Calculated properties

Task: estimate the phonons at Γ and the response to a field (r2SCAN) result for monoclinic In₂Ge₂O₇.
Answer: effective energy of the polar optical phonons 25 meV

Q: What does phonons at Γ and the response to a field (r2SCAN+rVV10) give for Ba₂SnTe₃ [#15]?
A: The effective energy of the polar optical phonons is 12 meV.